DFT results

PBEsol+D3 run on K2CaC2O6 (R-3m), +1.5% biaxial strain in the (0001) plane finished: electron effective mass = 1.21 m_e
SCAN run on Ti₂PbBaO₆ (Amm2), biaxial ε_∥ = +1.5%, (001) plane finished: electron effective mass = 0.87 m_e
GFN1-xTB (tight binding) run on GeSi7C8 (P3m1), -1% uniaxial strain along [0001] finished: electron effective mass = 0.60 m_e
GFN1-xTB (tight binding) run on ZrSi₅N₈ (I4̄), biaxial ε_∥ = +0.75%, (001) plane finished: electron effective mass = 4.31 m_e
vdW-DF-cx run on ordered Sn₀.₅Ge₀.₅S₂ (P3̄m1), applied [112̄0]–[0001] shear of +3.38% (remark: doubtful) finished: electron effective mass = 0.36 m_e
DFT (r2SCAN) run on erniggliite (Tl₂As₂SnS₆), biaxial ε_∥ = -1.2%, (0001) plane finished: electron effective mass = 0.40 m_e
SCAN run on BiFeV (F4̄3m) finished: electron effective mass = 0.65 m_e
DFT (r2SCAN) run on Pb₂Se₂VO₈Cl (P2₁), applied [010]–[100] shear of +2.25% (remark: doubtful) finished: electron effective mass = 1.91 m_e
DFT-PBE run on titanium dioxide(B) finished: electron effective mass = 2.03 m_e [experiment: TiO2 (anatase, I41/amd): electron mass 1 m_e (approximate)]
DFT (r2SCAN) run on Pb₂ScKO₆ (Amm2), with the lattice vectors of KScTi₂O₆ finished: electron effective mass = 0.25 m_e
DFT-PBE run on Tl2TeCl6 (Fm-3m), -1% uniaxial strain along [001] finished: electron effective mass = 0.45 m_e
AM05 run on Zr₂HfSiO₈ (Pmm2) finished: electron effective mass = 0.41 m_e
PBEsol+D3(BJ) run on WMoTe4 (P-6m2) finished: electron effective mass = 0.36 m_e
DFT (LDA) run on Ge₂Sc₂Te₅ (P3̄m1) finished: electron effective mass = 0.51 m_e
DFT-PBE run on ordered Mg₀.₅Cd₀.₂₅Zn₀.₂₅O (I4/mmm) finished: electron effective mass = 0.22 m_e
DFT-PBE run on Hf₂BiLiO₆ (I4̄2m), P = 8 GPa finished: electron effective mass = 0.43 m_e
DFT (LDA) run on SnPbZr2O6 (Pmm2) finished: electron effective mass = 0.35 m_e
DFT-PBE run on 3R-copper aluminum oxide, biaxial ε_∥ = -1.6%, (0001) plane finished: electron effective mass = 0.69 m_e
r²SCAN+D3(BJ) run on HgSiO₃ (R32) finished: electron effective mass = 0.20 m_e
DFT-PBEsol run on InScYN₃ (P3m1), -2% uniaxial strain parallel to [0001] finished: electron effective mass = 0.47 m_e
DFT-PBE run on alpha-Si3N4 (P31c), +1.5% biaxial strain in the (0001) plane finished: electron effective mass = 0.74 m_e [experiment: Si3N4 (amorphous): electron mass 0.5 m_e (film, approximate value)]
DFT-PBE run on ordered LiTa₀.₅Nb₀.₅O₃ (R3), +2% [0001] uniaxial strain, lateral dimensions fixed (remark: doubtful) finished: electron effective mass = 1.54 m_e
DFT-PBEsol run on Ga₃B₃N₅As (Cm) finished: electron effective mass = 0.39 m_e
DFT (LDA) run on ordered YSc₀.₅In₀.₅N₂ (Pmmm), applied [100]–[010] shear of +2.25% finished: electron effective mass = 0.20 m_e
mBJ run on Be₂KBO₃F₂ (R32) finished: electron effective mass = 0.69 m_e
DFT (LDA) run on tungsten ditelluride, freestanding sheet, biaxially strained in plane by -0.75% finished: electron effective mass = 0.32 m_e
DFT (LDA) run on ZnMnBr₄ (P2/m) (remark: doubtful) finished: electron effective mass = 0.69 m_e
PBE+SOC run on tetragonal BaTiO3 (P4mm) finished: electron effective mass = 0.56 m_e [experiment: electron mass 6.5 m_e (n-type)]
PBE+D4 run on monoclinic sodium hydroxide, biaxial ε_∥ = +2%, (001) plane finished: electron effective mass = 0.47 m_e
DFT-PBE run on lithium metatitanate (C2/c), with the lattice vectors of Li₂ZrO₃ finished: electron effective mass = 1.27 m_e
r²SCAN+D3(BJ) run on Cd3MgS2Se2 (Cmm2) finished: electron effective mass = 0.17 m_e
PBE+D3 run on Al₃P₂As (Imm2) (remark: doubtful) finished: electron effective mass = 0.32 m_e